MgCd2S3 in I-4m2, +1.5% uniaxial strain along [001] by PBEsol → min. optical phonon freq. at Γ (imag. as negative) 49.51 1/cm, κl,avg (300 K) 9.528 W/m-K, lattice thermal conductivity perpendicular to the c axis at room temperature 10.35 W/m-K, κl,avg (300 K, no isotope scattering) 9.790 W/m-K
In3Sb2 in P-3m1 by HSE06 → min. optical phonon freq. at Γ (imag. as negative) 53.30 1/cm
LiIrS2 in P-3m1 by r2SCAN → min. optical phonon freq. at Γ (imag. as negative) 163.6 1/cm, ε∞ (isotropic average) 10.02, directionally averaged long-wavelength refractive index 3.166
Y2AuZnSi2 in P-6m2 by vdW-DF-C09 → min. optical phonon freq. at Γ (imag. as negative) 54.99 1/cm
LaNiGe3 in I4mm by PET-OMAD-S (machine-learned potential) → min. optical phonon freq. at Γ (imag. as negative) 93.11 1/cm
YScZn4 in C2/m by HSE06 → min. optical phonon freq. at Γ (imag. as negative) 54.55 1/cm
SrAgSn in P63/mmc by r2SCAN+SOC (remark: doubtful: it relaxed to a cell whose proportions differ from the given one's by over 8%) → min. optical phonon freq. at Γ (imag. as negative) 38.56 1/cm
Au4Si in I-42m, -3% uniaxial strain along [110] by PET-OMat-S (machine-learned potential) → min. optical phonon freq. at Γ (imag. as negative) 21.93 1/cm
hexagonal Y2O3 in P-3m1 by r2SCAN → min. optical phonon freq. at Γ (imag. as negative) 140.6 1/cm, ε∞ (isotropic average) 4.110, directionally averaged long-wavelength refractive index 2.027, Δn (ne − no) -0.051 [expt.: Y2O3 (Ia-3): electronic permittivity 3.7 (from n squared); Y2O3 (cubic, Ia-3): refractive index 1.93 (at 589 nm)]
Li2CdGeSe2Te2 in C2 by SevenNet-l3i5 (machine-learned potential) → min. optical phonon freq. at Γ (imag. as negative) 43.12 1/cm
La3RhAl3Sn2 in P-62m by PET-OMat-S (machine-learned potential) → min. optical phonon freq. at Γ (imag. as negative) 70.06 1/cm
Pb3Sn2Se2Te3 in R3m by PET-OMAD-S (machine-learned potential) → min. optical phonon freq. at Γ (imag. as negative) 33.29 1/cm
Ga2Al4N3As3 in Cm, +0.8% uniaxial strain along [100] by PBEsol → min. optical phonon freq. at Γ (imag. as negative) 47.34 1/cm
SrAgBi in I4_1md, at 1 GPa by r2SCAN → min. optical phonon freq. at Γ (imag. as negative) 25.73 1/cm
alpha-MoO3 in Pnma by rVV10 → min. optical phonon freq. at Γ (imag. as negative) 48.98 1/cm
CdHgZn2S4 in Cm, at 6 GPa by HSE06 → min. optical phonon freq. at Γ (imag. as negative) 21.99 1/cm
SrCdO2 in P3_121 by r2SCAN → min. optical phonon freq. at Γ (imag. as negative) 16.02 1/cm, ε∞ (isotropic average) 3.949, directionally averaged long-wavelength refractive index 1.987
Cu3Sc3SiSe8 in P-4 by PET-OMAD-S (machine-learned potential) → min. optical phonon freq. at Γ (imag. as negative) 39.21 1/cm
RuB in P-6m2, +2.4% biaxial strain in the (11-20) plane by HSE06 → min. optical phonon freq. at Γ (imag. as negative) 496.5 1/cm
VWSi2C4 in P3m1, on the lattice of HfWSi2C4 by HSE06 → min. optical phonon freq. at Γ (imag. as negative) 85.74 1/cm
BaMgAg2Si in I-4m2 by PBEsol → min. optical phonon freq. at Γ (imag. as negative) 62.19 1/cm
NbAs in I4_1md, +3.6% shear strain between [100] and [001] by LDA → min. optical phonon freq. at Γ (imag. as negative) 151.7 1/cm
Ge7C in Pm by HSE06 → min. optical phonon freq. at Γ (imag. as negative) 55.87 1/cm
Ge4S2SeTe in Cm, at 1 GPa by r2SCAN → min. optical phonon freq. at Γ (imag. as negative) 57.61 1/cm